Within DFT-r2SCAN, the (110) surface of MoGaO4 in I41md (6.9 Å film) is found to have a surface energy γ of 1.11 J m-2.
Within r2SCAN+SOC, the (001) surface plane of CuPt in #141 (slab thickness = 3.8 Å) is found to have a surface energy γ of 2.01 J m-2.
Within DFT-PBEsol, the (010) surface plane of Au2PdSn4 in #12 (slab thickness = 8.3 Å) is found to have a surface energy γ of 0.89 J m-2.
Within DFT-PBEsol, the (10-10) surface plane of alpha-uranic oxide in #164 (slab thickness = 16.3 Å) is found to have a surface energy γ of 0.68 J m-2.
Within DFT-HSE06, the (110) surface of Y2CoAg in P4/mmm (9.5 Å film) (remark: doubtful: it includes the strain energy of another functional's geometry) is found to have a surface energy γ of 1.19 J m-2.
Within r2SCAN-L, the (100) surface plane of Ag2F8Rh in #12 (slab thickness = 9.6 Å) (remark: doubtful: it includes the strain energy of another functional's geometry) is found to have a surface energy γ of 0.22 J m-2.
Within DFT-r2SCAN, the (11-20) surface plane of Li2Na2P2Sr in #166 (slab thickness = 4.4 Å) is found to have a surface energy γ of 0.60 J m-2.
The (11-20) surface plane of CuGaMn in #187 (slab thickness = 4.1 Å) was studied in PET-OMat-S (machine-learned potential), where its surface energy γ equals 1.26 J m-2.
The (100) surface plane of Sb3Sc2Y in #139 (slab thickness = 4.2 Å) was studied in DFT-PBEsol, where its surface energy γ equals 0.98 J m-2.
Within DFT-r2SCAN, the (110) surface plane of Co2Ni2Pt in #139 (slab thickness = 5.5 Å) is found to have a surface energy γ of 2.31 J m-2.
The (100) surface plane of Al2InSb3 in #5 (slab thickness = 13.3 Å) was studied in SevenNet-l3i5 (machine-learned potential), where its surface energy γ equals 0.38 J m-2.
Within DFT-PBEsol, the (001) surface plane of CoGeZr2 in #11 (slab thickness = 20.6 Å) is found to have a surface energy γ of 1.88 J m-2.
The (110) surface plane of AgPtScZn in #216 (slab thickness = 4.5 Å) was studied in DFT-r2SCAN, where its surface energy γ equals 1.14 J m-2.
Within HSE03, the (110) surface of RhSn4 in I41/acd (4.4 Å film) (remark: doubtful: it includes the strain energy of another functional's geometry) is found to have a surface energy γ of 0.69 J m-2.
Within TM, the (100) surface plane of Co3Fe2Ni2 in #12 (slab thickness = 7.7 Å) (remark: doubtful: it includes the strain energy of another functional's geometry) is found to have a surface energy γ of 3.11 J m-2.
Within SCAN+rVV10, the (100) surface plane of Hg4Se4TeZn in #44 (slab thickness = 8.6 Å) (remark: doubtful: it includes the strain energy of another functional's geometry) is found to have a surface energy γ of 0.27 J m-2.
The (001) surface plane of AuIn2Pd8 in #71 (slab thickness = 12.0 Å) was studied in DFT-r2SCAN, where its surface energy γ equals 1.52 J m-2.
Within DFT-PBEsol, the (100) surface plane of Au4InSb2Sn in #139 (slab thickness = 8.5 Å) is found to have a surface energy γ of 0.45 J m-2.
The (100) surface plane of Co2Ge2Y in #129 (slab thickness = 8.0 Å) was studied in SG4, where its surface energy γ equals 1.71 J m-2.
The (110) surface plane of CoFe4NiPd2 in #99 (slab thickness = 3.7 Å) was studied in EAM (force field), where its surface energy γ equals 1.71 J m-2.
Within DFT-PBEsol, the (101) surface of W5RuIr4 in P4/mmm (10.9 Å film) is found to have a surface energy γ of 3.63 J m-2.
Within DFT-r2SCAN, the (101) surface of Mg5Au3 in I4/mcm (11.9 Å film) is found to have a surface energy γ of 0.96 J m-2.
The (100) surface plane of Mo4V in #12 (slab thickness = 18.9 Å) was studied in DFT-HSE06 (remark: doubtful: it includes the strain energy of another functional's geometry), where its surface energy γ equals 3.19 J m-2.
Within r2SCAN+SOC, the (10-10) surface plane of CuHfZn in #189 (slab thickness = 11.7 Å) (remark: doubtful: it includes the strain energy of another functional's geometry) is found to have a surface energy γ of 2.35 J m-2.
The (100) surface plane of AlCCo2Y in #63 (slab thickness = 7.6 Å) was studied in PET-OMat-S (machine-learned potential), where its surface energy γ equals 1.83 J m-2.
The (110) surface of Mg4ScRh5 in P4/mmm (6.6 Å film) was studied in DFT-HSE06 (remark: doubtful: it includes the strain energy of another functional's geometry), where its surface energy γ equals 1.74 J m-2.
The (11-20) surface plane of As2C2Nb3Ti in #156 (slab thickness = 8.2 Å) was studied in BEEF-vdW (remark: doubtful: it includes the strain energy of another functional's geometry), where its surface energy γ equals 2.32 J m-2.
Within DFT (LDA), the (100) surface plane of CaIr2ScTa in #119 (slab thickness = 6.5 Å) (remark: doubtful: it includes the strain energy of another functional's geometry) is found to have a surface energy γ of 1.80 J m-2.
The (100) surface plane of indium orthotantalate (InTaO4) in #65 (slab thickness = 6.8 Å) was studied in DFT-PBEsol, where its surface energy γ equals 1.66 J m-2.
Within r2SCAN+D3(BJ)-ATM, the (110) surface plane of AgHfZr2 in #123 (slab thickness = 4.4 Å) is found to have a surface energy γ of 1.80 J m-2.
The (100) surface plane of lithium ozonide (LiO3) in #44 (slab thickness = 8.2 Å) was studied in DFT (LDA) (remark: doubtful: it includes the strain energy of another functional's geometry), where its surface energy γ equals 0.44 J m-2.
Within MACE-MPA-0 (machine-learned potential), the (010) surface plane of Pb4Se4SnTe in #8 (slab thickness = 6.5 Å) is found to have a surface energy γ of 0.36 J m-2.